When Ag3Al2F9 in R-3c is calculated with r2SCAN, the energy above the convex hull is 90 meV/atom, the cohesive energy of the solid is 4.34 eV/atom and the D<sub>calc</sub> is 5.37 g/cc.